Calculated properties

Formula & Symmetry & Case & Functional & Remark & Result \\
\hline
monoclinic Ni2PtSi4Ti & Pm & -2% axial strain in the [001] direction & LAK & - & density of states N(E) averaged over approximately EF ± 0.2 eV 0.495 states/eV per atom \\
tetragonal AgAu8 & I4/mmm & -1% axial strain in the [110] direction & PBEsol & - & density of states N(E) averaged over approximately EF ± 0.2 eV 0.258 states/eV per atom \\
monoclinic Fe4Ni3Pt & C2 & - & HSE06 & - & density of states N(E) averaged over approximately EF ± 0.2 eV 0.343 states/eV per atom; spin polarisation of the electronic states near the Fermi level -42.24 %; highest spin moment of any atom 3.360 μ_B \\
monoclinic Ge2Pt3Si2Zr & Pm & - & SG4 & - & density of states N(E) averaged over approximately EF ± 0.2 eV 0.381 states/eV per atom \\
cubic CInYb3 & Pm-3m & - & BEEF-vdW & - & density of states N(E) averaged over approximately EF ± 0.2 eV 1.522 states/eV per atom \\
Mg4InSe5 & I4/mmm & - & rSCAN & - & density of states N(E) averaged over approximately EF ± 0.2 eV 0.059 states/eV per atom \\
TiMo5Ir2 & P-4m2 & +1.5% uniaxial strain along [100] & PBEsol & - & density of states N(E) averaged over approximately EF ± 0.2 eV 1.032 states/eV per atom; E_strained − E_unstrained 4.338 meV/atom; σ (uniaxial, tension positive) 6.337 GPa \\
monoclinic Ag4In3Ni & P2/m & under biaxial strain of +3% in the (100) plane & r2SCAN & - & density of states N(E) averaged over approximately EF ± 0.2 eV 0.340 states/eV per atom \\
Cd2Hg3S3Se2 & R-3m & - & PBEsol & - & density of states N(E) averaged over approximately EF ± 0.2 eV 0.361 states/eV per atom \\
Co3Ru2 & P4/mmm & - & vdW-DF-cx & - & density of states N(E) averaged over approximately EF ± 0.2 eV 1.505 states/eV per atom; spin polarisation of the electronic states near the Fermi level -3.46 %; highest spin moment of any atom 1.639 μ_B \\
rock-salt TaC & Fm-3m & - & WC & - & density of states N(E) averaged over approximately EF ± 0.2 eV 0.317 states/eV per atom; avg. Fermi velocity vF 9.435 10⁵ m/s \\
hexagonal CSiZr2 & P63/mmc & under biaxial strain of -0.5% in the (0001) plane & r²SCAN-L & - & density of states N(E) averaged over approximately EF ± 0.2 eV 0.376 states/eV per atom \\
rhombohedral Co3GaMg2 & R-3m & - & TPSS & - & density of states N(E) averaged over approximately EF ± 0.2 eV 0.580 states/eV per atom; spin polarisation of the electronic states near the Fermi level -37.66 %; highest spin moment of any atom 1.383 μ_B \\
Nb8Ta & I4/mmm & - & r2SCAN & - & density of states N(E) averaged over approximately EF ± 0.2 eV 1.437 states/eV per atom \\
orthorhombic AgAu & Pmma & - & r²SCAN+SOC & - & density of states N(E) averaged over approximately EF ± 0.2 eV 0.269 states/eV per atom \\
cubic Mo2Zr & Fd-3m & lattice parameters set to ZrCo2 values & LDA & - & density of states N(E) averaged over approximately EF ± 0.2 eV 0.678 states/eV per atom \\
tetragonal FePt5 & P4/mmm & - & r2SCAN & - & density of states N(E) averaged over approximately EF ± 0.2 eV 1.060 states/eV per atom; spin polarisation of the electronic states near the Fermi level -29.65 %; highest spin moment of any atom 3.317 μ_B \\
CaAuBi & P63mc & +1.5% biaxial strain in the (0001) plane & PBEsol & - & density of states N(E) averaged over approximately EF ± 0.2 eV 0.154 states/eV per atom; E_strained − E_unstrained 4.941 meV/atom; mean in-plane stress (negative in compression) 2.053 GPa \\
TiAuAg & I4mm & on the lattice of ScAuAg & optB86b-vdW+SOC & - & density of states N(E) averaged over approximately EF ± 0.2 eV 0.677 states/eV per atom; highest spin moment of any atom 0.380 μ_B; maximum magnitude of the site-projected orbital moment 0.032 μ_B \\
monoclinic B3Mg2 & C2/m & - & BLYP & - & density of states N(E) averaged over approximately EF ± 0.2 eV 0.395 states/eV per atom \\
orthorhombic B4Nb3 & Immm & - & rMS-RPBEl & - & density of states N(E) averaged over approximately EF ± 0.2 eV 0.290 states/eV per atom \\
trigonal BFe6N2 & P-31m & pressurized to 15 GPa & r2SCAN & - & density of states N(E) averaged over approximately EF ± 0.2 eV 0.535 states/eV per atom; spin polarisation of the electronic states near the Fermi level -32.76 %; highest spin moment of any atom 2.542 μ_B \\
orthorhombic Al4Cu2Ir & Cmmm & pressurized to 3 GPa & AM05 & - & density of states N(E) averaged over approximately EF ± 0.2 eV 0.244 states/eV per atom \\
A15 Nb3Pt & - & under biaxial strain of -2% in the (110) plane & r²SCAN+SOC & - & density of states N(E) averaged over approximately EF ± 0.2 eV 1.177 states/eV per atom; E_strained − E_unstrained 15.31 meV/atom; mean in-plane stress (negative in compression) -7.374 GPa \\
tetragonal Pd8Ta & I4/mmm & - & r2SCAN & - & density of states N(E) averaged over approximately EF ± 0.2 eV 0.697 states/eV per atom \\
tetragonal Ir2PuSi2 & P4/nmm & +2.25% axial strain in the [110] direction & r2SCAN & not the ground state & density of states N(E) averaged over approximately EF ± 0.2 eV 0.738 states/eV per atom; spin polarisation of the electronic states near the Fermi level 35.71 %; highest spin moment of any atom 4.836 μ_B; E_strained − E_unstrained 5.000 meV/atom; σ (uniaxial, tension positive) 3.985 GPa \\
HfWSe4 & P2/m & +0.75% biaxial strain in the (001) plane & r²SCAN+rVV10 & - & density of states N(E) averaged over approximately EF ± 0.2 eV 0.533 states/eV per atom; E_strained − E_unstrained 1.211 meV/atom; mean in-plane stress (negative in compression) 1.093 GPa \\
WCu5 & P-62m & - & LDA & - & density of states N(E) averaged over approximately EF ± 0.2 eV 0.399 states/eV per atom \\
monoclinic PdPt4 & C2/m & pressurized to 12 GPa & vdW-DF-cx & - & density of states N(E) averaged over approximately EF ± 0.2 eV 1.738 states/eV per atom \\
trigonal Cu5NiRh4 & P3m1 & under biaxial strain of +0.5% in the (0001) plane & HSE06 & - & density of states N(E) averaged over approximately EF ± 0.2 eV 0.413 states/eV per atom; spin polarisation of the electronic states near the Fermi level -10.34 %; highest spin moment of any atom 1.192 μ_B \\
trigonal Bi2Ga2Se5 & P-3m1 & - & r²SCAN+rVV10 & - & density of states N(E) averaged over approximately EF ± 0.2 eV 0.179 states/eV per atom \\
rhombohedral Te2Zr & R-3m & - & rev-vdW-DF2 & - & density of states N(E) averaged over approximately EF ± 0.2 eV 0.324 states/eV per atom; avg. Fermi velocity vF 5.031 10⁵ m/s \\